DFT results

orthorhombic ZrKF5 (Immm) by r2SCAN+SOC (remark: doubtful) → mean electron mass 2.83 m_e
MgHg2Zn2Te5 (R3m) by r2SCAN+D3(BJ) → mean electron mass 0.07 m_e